Simulation summary

antipolar Pbca HfO2 co-doped with 6.25% Gd and 3.12% Si on the cation sublattice and charge-compensated by 1.56% vacancies on the O sublattice, stress-free, Hf29Gd2SiO63 SQS supercell, one configuration | GGA-PBEsol (remark: not checked against measurements) | energy difference from the polar Pca2_1 phase, E − E(Pca2_1): -10.2 meV per formula unit
Ru2B3 [P6_3/mmc, no. 194] | r²SCAN (remark: not checked against measurements) | electron-phonon coupling constant λ: 0.131 | λtr along the a axis: 0.124 | transport EPC constant λtr (c axis): 0.173 | logarithmically averaged phonon energy ħω_log: 36.5 meV
[1-210](20-23) symmetric tilt GB (tilt axis, then GB plane) in hcp Hf | PBEsol + spin-orbit coupling + Landauer transport (remark: the same calculation in r2SCAN missed its lab check) | specific resistance (resistance × area): 2.26 fΩ m² | mean electron reflection probability: 55.0 % | area-normalized Landauer conductance: 0.2432 ×10¹⁵ S/m²
the aqueous cleavage of the Si-H bond of Si(GeH3)3-H (a cluster model of SiGe) by HF2⁻, 3 further explicit waters, etchant at 1 mol/L, associative path | r²SCAN-D4/SMD//B3LYP-D4 (remark: this method missed its lab check; the change with temperature is unreliable) | log10 of the Eyring rate constant per bond (s⁻¹) at 80 °C and 1 M etchant: -0.4
B–F bond scission in adsorbed BF on Mo(321) with a B precoverage of 23.4 × 10^14 cm⁻², surface cell area 1.11 nm² | RPBE//rev-vdW-DF2 (remark: the surface itself rearranges; the layer rearranges into a lower form than its reference; the layer has a lower arrangement that the search missed) | reverse barrier referenced to the products adsorbed separately: 0.58 eV
second transition state in the aqueous cleavage of the Si-H bond of SiH(GeH3)2-H (a cluster model of SiGe) by F⁻, 3 further explicit waters, etchant at 1 mol/L, associative path; at this point: Si-H breaks and H transfer | B3LYP-D4/C-PCM | distance between the central Si and the leaving H: 2.073 angstrom | imaginary-mode frequency νi (magnitude): 323 1/cm
non-crystalline Si4O5N2, one H2O molecule, lowest-energy site in one cell, centered 2.66 Å from the nearest atom of the pristine glass, shortest contact H–O 2.11 Å | rev-vdW-DF2 on r²SCAN+rVV10 geometries (remark: not checked against measurements; a learned potential made the glass; for the intact gas, which may also react with the glass) | solution energy (relative to the free gas, negative if bound): -0.56 eV
PtAl [P2_13, no. 198], freestanding 0.56-nm-thick (111)-oriented thin film, asymmetric slab of 8 atomic layers, Pt-terminated top surface cut 0.87 Å above the next Al layer, T = 300 K, transport along [10-1] | r²SCAN (remark: not checked against measurements) | width-normalized ballistic conductance: 3.31 G₀/nm | specific ballistic conductance Gb/A: 0.455 ×10¹⁵ S/m² | ratio of ballistic conductance per cross-sectional area to that of the bulk: 2.32 | conductivity normalised by its bulk value at the same constant τ: 1.76
4H-silicon carbide [P6_3mc, no. 186], complex of substitutional O on the C site and substitutional P on the Si site (OC–PSi), most stable geometry for each charge state | DD-r²SCAN (remark: not checked against measurements) | (+2/+1) thermodynamic transition level above the valence band edge: 1.10 eV | linear pressure coefficient of ε(+2/+1) − E_VBM: 6 meV/GPa | pressure coefficient of the energy separation from the (+2/+1) level up to the CBM: -3 meV/GPa
splitting of chemisorbed Al(C2H5)3Br into adsorbed Al(C2H5)3 and a bromine adatom on Al-terminated Al3Ta(110) | rev-vdW-DF2 (remark: this method puts whole depositions too far uphill) | reaction energy with each species adsorbed separately: -0.38 eV
TiH(N(CH3)2)2Cl adsorbed on Al-terminated Al3Ti(110) | r²SCAN+rVV10//rev-vdW-DF2 (remark: the same calculation in rev-vdW-DF2 missed its lab check) | E_form (ref. Ti(s), CH4(g), NH3(g), HCl(g), H2(g)): -0.83 eV
a Ti vacancy in a stack of amorphous HfO2 between TiN(001) electrodes, in the electrode's outer plane at interface 1, at a site bonded to 5 N + 1 O, 8.6×10¹³ per cm² | HSE (remark: one site in one model; only its sign was checked against measurements) | electron Schottky barrier shift (positive if the effective work function rises): 0.15 eV
shorted FeCAP made of (001)-oriented Pca21 Hf0.5Zr0.5O2 and Rh(110) electrodes, 8 cation planes in the ordered alloy film, lattice mismatch taken up by straining the fcc rhodium, sharp-interface monodomain model, polarization relative to the cubic fluorite parent | PBEsol on r²SCAN+rVV10 geometries (remark: not checked against measurements) | out-of-plane internal field E_int in the film (positive if parallel to the polarization): 0.6 MV/cm
reduced-density amorphous InGaZnO4 (ρ = 5.53 g cm⁻³), Ga atom (bonded to 4 O; 3.08 Å from the defect) at interstitial H (charge -1; as H on metal; nearest metals Zn at 1.6 Å, Zn at 2.0 Å, Zn at 2.6 Å, Ga at 3.1 Å and Ga at 3.2 Å) | HSE06 on r²SCAN geometries (remark: such values missed their lab check; a learned potential made the glass; usually not the lowest form at this charge) | C_Q (e²qQ/h) of ⁷¹Ga: -19.7 MHz
amorphous SiO2 with 4.1 Si-CH3 per nm², C atom (in a molecule with no bond to the surface; bonded to H and 2 N; C-N 1.32 to 1.34 Å) of intact adsorbed 1,2,4-triazole, coverage 0.69 per nm² | HSE06 ΔSCF on r²SCAN+rVV10 geometries (remark: its lab check passed, but had no case like this; one small patch, and a learned potential made the glass) | C 1s BE (vs. E_vac of the adsorbate-free surface, one-point calibration to experiment): 291.12 eV
bare InN(0001)-2×2 surface with In adatoms, reaction GaCl(g) → GaCl* (adsorption of a growth species), 1.30 nm² surface cell | HSE06-D3(BJ)//r²SCAN+rVV10 (remark: not checked against measurements; a bond of the slab itself opens; includes a rearrangement of the surface) | energy of adsorption (negative when energetically favourable): -2.23 eV